DFT results

Compound  Space group  Case  Functional  Result
D03 triiron silicide(110) slab  -  slab: large  BEEF-vdW, on RPBE's structures  adsorption energy ΔE_N calculated with the BEEF-vdW functional -0.78 eV; adsorption energy ΔE_O calculated with the BEEF-vdW functional -0.83 eV; E$_{ads}$(N) − E$_{ads}$(O) (BEEF-vdW) 0.05 eV
Sc$_2$CoNi$_2$Si(112) slab  Cmcm  -  BEEF-vdW, on RPBE's structures  adsorption energy ΔE_N calculated with the BEEF-vdW functional -1.23 eV